Computed values

Formula	Symmetry	Case	Method	Remark	Formation enthalpy [eV]
CuIr₇	No. 225	neutral point defect Ir_Cu, 32-atom supercell, Ir-rich conditions	DFT-PBEsol	-	-0.34
Al₆As₅Ga₂Sb₃	No. 8	neutral point defect V_As (site 3 of 5), 32-site supercell, all Δμ = 0 relative to the elemental phases	MS0	doubtful: it includes the strain energy of another functional's geometry	3.99
PbC4O4	I41/amd	neutral C vacancy (3-fold site), 36-atom cell, from the pure elements	mBEEF	doubtful: it includes the strain energy of another functional's geometry	1.75
Zr2InGa2	P4/mbm	neutral Zr vacancy, 30-atom cell, from the pure elements	SevenNet-l3i5 (machine-learned potential)	-	1.96
Mo₂Nb₃	No. 139	neutral point defect V_Nb (14-fold site), 25-atom supercell, Mo-rich conditions	SG4	-	4.05
AuBaLaTe₃	No. 11	neutral point defect Ba_La, 24-site supercell, all Δμ = 0 relative to the elemental phases	PET-OMat-S (machine-learned potential)	-	0.94
HfVS2Se2	-	neutral Hf vacancy in a sheet, 36-atom cell, from the pure elements	SevenNet-l3i5 (machine-learned potential)	-	6.38
Cu₃Pd₄Pt	No. 51	neutral point defect V_Pt, 32-site supercell, all Δμ = 0 relative to the elemental phases	DFT-PBEsol	-	1.61
Y3Cu9Al2	C2/m	neutral Y vacancy (18-fold site), 28-atom cell, from the pure elements	DFT-PBEsol	-	3.68
CCr₂Ga	No. 166	neutral point defect V_Ga, 28-site supercell, all Δμ = 0 relative to the elemental phases	DFT-r2SCAN	doubtful: it includes the strain energy of another functional's geometry	1.21
CaCrF₆	No. 148	neutral point defect V_Ca, 32-site supercell, all Δμ = 0 relative to the elemental phases	DFT-HSE06	doubtful: it includes the strain energy of another functional's geometry	13.58
Hf₂S₄Se₂Zr	-	neutral point defect V_Hf (site 2 of 2) in a sheet, 36-site supercell, all Δμ = 0 relative to the elemental phases	DFT-PBEsol	-	7.41